yttrium gallium aluminum nitride (YGa$_4$AlN$_6$) (Cm) / DFT (PBE) / static dielectric constant: 11.8
zirconium oxide (ZrO$_2$) (Pbcn) / DFT (PBEsol) / static dielectric constant: 29.5; vs measured: ZrO2 (phase not stated): static permittivity 25
HfSi$_2$N$_4$ (I$\bar{4}$2d) / DFT (PBE) / static dielectric constant: 27.9
SiC (P$\bar{6}$m2) / DFT (PBE) / static dielectric constant: 10.6; vs measured: SiC (4H, P63mc): static permittivity 10 (298 K, undoped)
yttrium aluminum nitride (YAlN$_2$) (R$\bar{3}$m) / DFT (PBEsol) / static dielectric constant: 34.2
strontium magnesium sulfide (SrMgS$_2$) (R$\bar{3}$m) / DFT (PBE) / static dielectric constant: 14.7
vacancy-ordered double perovskite Rb$_2$SnBr$_6$, at 4 GPa / DFT (PBEsol) (remark: doubtful) / static dielectric constant: 7.1
La2LuScO6 (P-6m2), on the lattice of Y2LuScO6 / DFT (PBEsol) / static dielectric constant: 17.6
ordered AlAs$_{0.25}$P$_{0.75}$ (P$\bar{4}$3m) / DFT (PBE) / static dielectric constant: 10.7
ordered AlAs$_{0.5}$P$_{0.5}$ (P3m1), -1.5% biaxial strain in the (10-10) plane / DFT (PBE) / static dielectric constant: 10.9
Al2O3 (R-3), -1.5% biaxial strain in the (0001) plane / DFT (PBE) / static dielectric constant: 9.2; vs measured: unstrained Al2O3 (R-3c): static permittivity 9 (substrate ceramic, at 1 MHz)
TiGeO4 (Cmmm), +1% biaxial strain in the (100) plane / DFT (PBE) (remark: doubtful) / static dielectric constant: 168.9